DFT results

## strontium iron niobate (space group P4/mmm, tetragonal)
PBE+rVV10L results
remark: doubtful
spin polarization near the Fermi level: -39.98 %

## YTi4Cu3O12 (space group Im-3)
PBE results
remark: doubtful: the average over energy may be far from the value at the Fermi level itself, and can even change the other way
spin polarization near the Fermi level: -74.01 %

## Hf3V2 (space group P3m1)
PBEsol results
spin polarization near the Fermi level: 24.67 %

## SrCaRu2O6 (space group P4/mmm)
PBE results
spin polarization near the Fermi level: 4.45 %